Simulation summary

formula  space group  system  functional  Drude plasma frequency [eV]
BaMgSn₂Zn  #129  wavelength: 633, thickness: 10  r2SCAN+rVV10, from the optical spectrum  4.18
BCMo₂  #63  -  r2SCAN+rVV10, from the optical spectrum  4.89
CaMgPb₂  #123  wavelength: 633, thickness: 10  PBEsol, from the optical spectrum  6.83
CInZr₂ MAX phase  #194  -  r2SCAN, from the optical spectrum  3.84
TaTe₃  #11  -  r2SCAN+rVV10, from the optical spectrum  3.38
Ca3MgHg4  Im-3m  -  r2SCAN, from the optical spectrum  6.60
O₉P₂Sr₄Ti₅  #127  wavelength: 555, thickness: 200  r2SCAN, from the optical spectrum  2.39
AuNaSn  #62  -  r2SCAN, from the optical spectrum  4.03
AlCuY₂  #225  -  r2SCAN, from the optical spectrum  3.07
AgTe₂  #14  wavelength: 633, thickness: 10  r2SCAN+rVV10, from the optical spectrum  3.40
CuLiS₄  #33  -  r2SCAN, from the optical spectrum  3.08
YPt  Pm-3m  -  r2SCAN, from the optical spectrum  7.08